First-principles data

formula & system & functional & remark & result \\
\hline
am-InGaZnO$_4$ with a surface OH concentration of 6.9 per nm² & C atom (in C8H23N2Si; bonded to 3 H and C; one of 4 alike) of reacted SiH2(NEt2)2 (turned into C8H23N2Si (with H from the slab, on Ga and O)), coverage 0.43 × 10¹⁴ cm⁻² & r²SCAN ΔSCF on r²SCAN+rVV10 geometries & its lab check passed, but had no case like this; one small patch, and a learned potential made the glass; the surface is metastable, as it has a lower form; other products may be lower & C 1s binding energy (referenced to the vacuum level of the adsorbate-free surface, calibrated to one measured line) 289.85 eV \\
bare Ru(0001) slab & C atom (bonded to 2 H, O and C; one of 3 alike) of intact adsorbed (3-aminopropyl)triethoxysilane, coverage 0.63 × 10¹⁴ cm⁻² & RPBE ΔSCF on r²SCAN+rVV10 geometries & its lab check passed, but had no case like this & C 1s core-level binding energy (CLBE, Fermi-level reference, aligned to one measured peak) 286.53 eV \\
(-111)-oriented monoclinic ZrO$_2$ after surface hydroxylation (4.5 × 10¹⁴ OH/cm² in bridging sites) & C atom (in C9H17N2O3Zr; bonded to 2 H, N and O) of the adsorbed product of the step O-Zr(C5H5)(NMe2)2* + O3 → O-Zr(C5H5)(NMe2)(NMeCH2-OOOH)* (earlier: ZrCp(NMe2)3 binds at O-H and loses NMe2 as HNMe2), coverage 0.75 × 10¹⁴ cm⁻² & HSE06 ΔSCF on r²SCAN+rVV10 geometries & its lab check passed, but had no case like this; the product may have lower forms & C 1s binding energy (referenced to the vacuum level of the adsorbate-free surface, calibrated to one measured line) 291.67 eV \\
am-HfO$_2$ with a surface F concentration of 6.7 at./nm² & C atom (bonded to 3 H and Ga, and to Hf of the surface) of intact adsorbed GaMe3, coverage 0.84 × 10¹⁴ cm⁻² & r²SCAN ΔSCF on r²SCAN+rVV10 geometries & its lab check passed, but had no case like this; one small patch, and a learned potential made the glass; the surface is metastable, as it has a lower form & C 1s binding energy (referenced to the vacuum level of the adsorbate-free surface, calibrated to one measured line) 289.37 eV \\
bare β-Ga$_2$O$_3$ (010) surface & C atom (in C4F5; bonded to F and 2 C, and to Ga of the surface) of reacted hexafluorobutadiene (split into F (on Ga) and C4F5 (on Ga and O)), coverage 0.73 × 10¹⁴ cm⁻² & PBEsol ΔSCF on r²SCAN+rVV10 geometries & its lab check passed, but had no case like this; the surface is metastable, as it has a lower form; other products may be lower & C 1s binding energy (referenced to the vacuum level of the adsorbate-free surface, calibrated to one measured line) 292.60 eV \\
distorted form of the adsorbate-free c-TaN(100) surface & C atom (bonded to H and 2 C, and to Ta of the surface; C-C 1.52 Å, C-surface Ta 2.27 Å) of intact adsorbed Ru(EtCp)2, coverage 0.65 × 10¹⁴ cm⁻² & PBEsol ΔSCF on r²SCAN+rVV10 geometries & its lab check passed, but had no case like this; the thin slab distorts; the surface is metastable, as it has a lower form; a lower magnetic state wasn't used; partly dissociated, with a bond stretched by over 18%; the slab is probably too thin, so it may be 0.4 eV off; a bond of the surface opens & C 1s core-level binding energy (CLBE, Fermi-level reference, aligned to one measured peak) 283.80 eV \\
hydroxylated w-ZnO(0001) with a bridging OH coverage of 5.6 nm⁻² & C atom (in C7H19N2Sn; bonded to 3 H and N; one of 4 alike) of the adsorbed product of the step O-H* + Sn(iPr)(NMe2)3 → O-Sn(iPr)(NMe2)2* + HNMe2, coverage 0.92 × 10¹⁴ cm⁻² & r²SCAN ΔSCF on r²SCAN+rVV10 geometries & its lab check passed, but had no case like this; the slab has an unscreened polarization field; the slab's own field lowers the top's lines by roughly 0.2 eV against the substrate's; the product may have lower forms & C 1s binding energy (referenced to the vacuum level of the adsorbate-free surface, calibrated to one measured line) 288.91 eV \\
p(2×1)-O/W(110) (0.5 ML, threefold hollow) & C atom (in C2H6N; bonded to 3 H and N; one of 2 alike) of the adsorbed product of the step SiMe3(NMe2) → SiMe3* + NMe2*, coverage 0.88 × 10¹⁴ cm⁻² & PBEsol ΔSCF on r²SCAN+rVV10 geometries & its lab check passed, but had no case like this; the product may have lower forms & C 1s core-level binding energy (CLBE, Fermi-level reference, aligned to one measured peak) 285.16 eV \\